Computed values

gas-phase ligand exchange Al(CH3CH(CH3)O)(CH3)2 + AlH3 → AlH(CH3)2 + AlH2(CH3CH(CH3)O) by collision-limit rate theory on PW6B95-D3(BJ)//ωB97X-D3(BJ) (remark: not checked against measurements; no saddle was found, and the real rate may be far lower; the pair may be trapped as a complex) -> common logarithm of an upper bound on the second-order rate coefficient in cm³ molecule⁻¹ s⁻¹ at 100 °C in the infinite-pressure limit -9.5, common logarithm of an upper bound on the second-order rate coefficient in cm³ molecule⁻¹ s⁻¹ at 200 °C in the infinite-pressure limit -9.4, common logarithm of an upper bound on the second-order rate coefficient in cm³ molecule⁻¹ s⁻¹ at 300 °C in the infinite-pressure limit -9.3, common logarithm of an upper bound on the second-order rate coefficient in cm³ molecule⁻¹ s⁻¹ at 400 °C in the infinite-pressure limit -9.3
an extra Ti atom in amorphous Ru80P20, relaxed from the largest voids, mean over sites by r2SCAN meta-GGA (remark: a learned potential made the glass) -> Ti Bader charge at the local minimum 1.46 e, Bader volume of Ti at its equilibrium site 8.9 Å^3, magnetic moment of Ti at rest 0.0 μB, minimum interatomic distance to Ti at its resting site 2.46 Å